With r²SCAN, we obtain for CaLa2Zn6 in P6/mmm (+0.75% uniaxial strain along [0001]) a density of states N(E) averaged over approximately E$_{F}$ ± 0.2 eV of 0.709 states/eV per atom, a strain-induced change in total energy of 0.149 meV per atom and a σ (uniaxial, tension positive) of 0.338 GPa. Calculations on Mn$_{7}$Ru in I4/mmm, no. 139 with PBEsol yield a density of states N(E) averaged over approximately E$_{F}$ ± 0.2 eV of 1.291 states/eV per atom, a spin polarization around the Fermi energy of -2.10 % and a highest spin magnetic moment among all atomic sites of 2.002 μB. With LDA, we obtain for IrO$_{3}$ (iridium trioxide) in R$\bar{3}$c, no. 167 ((11$\bar{2}$0)-plane biaxial strain: +1%) a density of states N(E) averaged over approximately E$_{F}$ ± 0.2 eV of 0.502 states/eV per atom. With HSE06, we obtain for La2YBiTe2 in Imm2 (+2.4% uniaxial strain along [001]) a density of states N(E) averaged over approximately E$_{F}$ ± 0.2 eV of 0.437 states/eV per atom, a strain-induced change in total energy of 3.119 meV per atom and a σ (uniaxial, tension positive) of 1.255 GPa. Calculations on LiNbPt$_{2}$ in P4/mmm, no. 123 ((001)-plane biaxial strain: +1%) with BEEF-vdW yield a density of states N(E) averaged over approximately E$_{F}$ ± 0.2 eV of 0.647 states/eV per atom, a Fermi-surface average of v$_{F}$ of 5.083 10⁵ m/s, a strain-induced change in total energy of 1.895 meV per atom and a half-trace of the in-plane stress tensor (compression negative) of 1.613 GPa. With r²SCAN, we obtain for NbIrAgAl in P42/mmc a density of states N(E) averaged over approximately E$_{F}$ ± 0.2 eV of 0.484 states/eV per atom. With LDA, we obtain for MnFe4Al3 in P4/mmm (-2% uniaxial strain along [001]) (remark: doubtful) a density of states N(E) averaged over approximately E$_{F}$ ± 0.2 eV of 0.929 states/eV per atom, a spin polarization around the Fermi energy of 59.53 %, a highest spin magnetic moment among all atomic sites of 1.459 μB, a magnetocrystalline anisotropy energy (positive for an easy axis) of 0.017 meV per atom, an E$_{MCA}$/V (easy axis positive) of 0.259 MJ/m³ and an element-resolved orbital moment for the most magnetic element of 0.019 μB. With HSE06, we obtain for tetragonal SrCuO$_{2}$ a density of states N(E) averaged over approximately E$_{F}$ ± 0.2 eV of 0.140 states/eV per atom. With rev-vdW-DF2, we obtain for CeIrAl$_{4}$Ga$_{2}$ in P4/mmm, no. 123 (remark: doubtful: the run may have ended in a false, metastable or unconverged electronic or spin state) a density of states N(E) averaged over approximately E$_{F}$ ± 0.2 eV of 1.070 states/eV per atom. With r²SCAN+rVV10, we obtain for MnAu$_{3}$Cd in P2$_{1}$/m, no. 11 a density of states N(E) averaged over approximately E$_{F}$ ± 0.2 eV of 0.326 states/eV per atom, a spin polarization around the Fermi energy of -16.50 % and a highest spin magnetic moment among all atomic sites of 4.352 μB. Calculations on MnCuSn in I4mm (at 8 GPa) with PBEsol+SOC yield a density of states N(E) averaged over approximately E$_{F}$ ± 0.2 eV of 0.845 states/eV per atom, a highest spin magnetic moment among all atomic sites of 2.972 μB and a largest single-atom μ$_{orb}$ (magnitude) of 0.024 μB. With PBEsol, we obtain for CoNi$_{3}$Al$_{4}$ in Pmmm, no. 47 ((100) plane strained biaxially by +2%, remaining dimensions unchanged) a density of states N(E) averaged over approximately E$_{F}$ ± 0.2 eV of 0.502 states/eV per atom, a strain-induced change in total energy of 9.613 meV per atom and a half-trace of the in-plane stress tensor (compression negative) of 6.833 GPa.